Simulation summary

| Formula | System | Theory | Remark | Preexponential factor A at 300 °C [s⁻¹] |
|---|---|---|---|---|
| outward diffusion of P at the Si-terminated tetragonal MoSi2(112) surface | 1.2 P atoms/nm², from its most stable site up to 2.15 Å deep to that on the surface | rev-vdW-DF2 | not checked against measurements; a host atom moved far off its site; metastable, as a structure with a displaced host atom lies over 1 eV lower; the saddle leads to a state with a displaced host atom | 9e+12 |